formula	space group	method	remark	energy of mixing ΔE_mix (reference states: In2PSb and Ga2PSb, both in space group R3m) [meV per atom]
ordered In0.625Ga0.375P0.5Sb0.5	Pm	PBE	doubtful: it includes the strain energy of another functional's geometry	4.862
ordered In0.5Ga0.5P0.5Sb0.5	Pm	LAK	doubtful: it includes the strain energy of another functional's geometry	23.57